DFT results

crystal  case  theory  remark  average Zn–N(amino) bond distance [Å]  mean bond length from Zn to the ligand's O on N [Å]  mean bond length ⟨Zn–Ow⟩ [Å]  number of hydrogen bonds accepted from the solute by outer-shell water molecules  hydrogen-bond number NHB (donor: outer waters, acceptor: solute)
[Zn(NH2OH)3(H2O)3]²⁺ complex in water  octahedral, singlet, ligand bound by 1 O on N and 2 amine N, protonated at O on N ×2 and amine N; ligand, in any protonation state: hydroxylamine  B3LYP-D4/C-PCM with 12 explicit outer waters  a structure keeps a stray imaginary mode  2.146  2.140  2.180  8  4